Calculated properties

single cobalt adatom on ruthenium (0001) subjected to 3% in-plane biaxial compression by r²SCAN+rVV10 -> distance to the nearest Ru atom (at its lowest site) 2.44 Å, height above the clean surface's outermost atom (at its lowest site) 1.90 Å, Bader charge (at its lowest site) 0.26 e, magnitude of its Hirshfeld spin moment (at its lowest site) 2.13 μB, energy in the hcp hollow less that in the fcc hollow -0.086 eV
a single Ru adatom on one layer of pseudomorphic Ru on Rh(111) by PBEsol (remark: functionals disagree on its spin; the added element's arrangement is assumed) -> distance to the nearest Ru atom (at its lowest site) 2.34 Å, height above the clean surface's outermost atom (at its lowest site) 1.67 Å, Bader charge (at its lowest site) -0.01 e, magnitude of its Hirshfeld spin moment (at its lowest site) 0.00 μB, energy in the hcp hollow less that in the fcc hollow -0.236 eV
single Cu adatom on the Mo_0.75Ru_0.25 top layer of Mo(110) by r²SCAN+rVV10 (remark: the added element's arrangement is assumed) -> distance to the nearest Ru atom (at its lowest site) 2.45 Å, height above the clean surface's outermost atom (at its lowest site) 1.75 Å, Bader charge (at its lowest site) -0.21 e, magnitude of its Hirshfeld spin moment (at its lowest site) 0.00 μB
isolated W adatom on the bare RuAl(110) surface by rev-vdW-DF2 -> distance to the nearest Ru atom (at the easiest hop's saddle) 2.24 Å, height above the clean surface's outermost atom (at the easiest hop's saddle) 1.67 Å, Bader charge (at the easiest hop's saddle) -0.28 e, magnitude of its Hirshfeld spin moment (at the easiest hop's saddle) 0.00 μB
single Ru adatom on a (1×1) Ru monolayer on Ir(111) by r²SCAN+rVV10 (remark: the added element's arrangement is assumed) -> distance to the nearest Ru atom (at the easiest hop's saddle) 2.34 Å, height above the clean surface's outermost atom (at the easiest hop's saddle) 1.82 Å, Bader charge (at the easiest hop's saddle) 0.03 e, magnitude of its Hirshfeld spin moment (at the easiest hop's saddle) 1.75 μB